First-principles data

* melt-quenched amorphous ZrO2–Ta2O5–TiO2–Al2O3 (59.9 mol% ZrO2, 11.4 mol% Ta2O5, 20.4 mol% TiO2, 8.4 mol% Al2O3): r2SCAN+rVV10 (remark: a learned potential made the glass) Born effective charge averaged over Al atoms 3.20 e, Born effective charge averaged over O atoms -2.49 e, Born effective charge averaged over Ta atoms 6.19 e, Born effective charge averaged over Ti atoms 4.73 e, Born effective charge averaged over Zr atoms 5.22 e